DFT results

trigonal Sn3C2Ge [P3m1, No. 156], (11-20) face, 5.6 Å film by DFT (PBEsol) => surface energy 0.71 J m-2
rhombohedral zirconium titanium nitride (ZrTiN2) [R-3m, No. 166], neutral antisite titanium on the zirconium sublattice (TiZr), 32-atom cell, from the pure elements by r2SCAN meta-GGA => formation enthalpy 0.08 eV